{"formula": "amorphous phase of InGaZnO₄ (3 K/ps quench)", "case": "Zn atom (bonded to 5 O; 3.11 Å from the defect) at interstitial H (charge -1; as H on metal; nearest metals In at 1.9 Å, In at 2.0 Å, Ga at 2.7 Å, Ga at 2.8 Å and Zn at 3.0 Å)", "xc": "r²SCAN", "remark": "not checked against measurements; a learned potential made the glass; usually not the lowest form at this charge; without the cell's charged background, about 0.2 eV higher per unit of positive charge; with the core hole its sign may differ", "initial-state Zn 1s binding-energy shift (relative to its element's mean in the defect-free film) [eV]": 0.16, "initial-state Zn 1s binding-energy shift (relative to the same atom without the defect) [eV]": 0.11}